PBEsol on r2SCAN geometries run on Cl-covered monoclinic HfO2(-111) with 2.3 terminal (on-top) and 6.9 bridging Cl per nm², one impact of a neutral 25 eV Ar atom, impact along the surface normal, aimed at 0.1 Å from the centre of the broadest gap between the top-lying atoms, b = 0.14 Å relative to O 0.6 Å below the top and b = 1.89 Å relative to Hf 0.1 Å below the top, slab at 0 K, at the peak of the force on the projectile (remark: not checked against measurements; one trajectory, not a mean) finished: potential energy relative to the slab at rest and the projectile at infinity = 11.47 eV
ωB97M-V/SMD//B3LYP-D4 with no outer waters run on aqueous half-reaction [GeF(OH)3(H2O)] + 2 H⁺ + 2 e⁻ ⇌ [GeF(OH)(H2O)2] + H2O (remark: this method missed its lab check; the method's mean absolute error on like measurements is 0.49 V) finished: standard reduction potential vs. SHE = -0.21 V
HSE06 run on an O vacancy near the interface of Hf0.5Zr0.5O2/SiO2 on Si(001), 3.6 Å into the amorphous Hf0.5Zr0.5O2 from interface 2, the first interface of SiO2 with Hf0.5Zr0.5O2, at a site bonded to 1 Hf + 3 Zr (remark: one site in one model; one charge is only metastable; the glass itself may hold the carrier; the defect moves or rebonds away from this site; not converged with the cell's size; a lower structure may be missing; this method missed its lab check; includes rebonding) finished: configuration coordinate displacement ΔQ for the +2/0 transition = 12.0 amu^½ Å
PBEsol at r2SCAN's lattice run on hexagonal La2O3 in P-3m1, Si on La's site next to Sr on La's site, charge -2, C1 symmetry, local vibrational mode: the highest of 2, mainly a stretch of O-Si (remark: its lab check passed, but had no case like this; the structure may be metastable in r2SCAN) finished: harmonic frequency = 668 cm-1